First-principles data

zinc-blende InP [F-43m], +1.5% uniaxial strain along [110], other dimensions held / PET-MAD-S 1.6 (machine-learned potential) / strain-induced change in total energy 1.834 meV atom⁻¹ / applied uniaxial stress (σ > 0 for tension) 1.571 GPa